compound; symmetry; theory; atomic volume [Å^3/atom]
HgSnSTe; P4/mmm; GGA-PBE; 27.3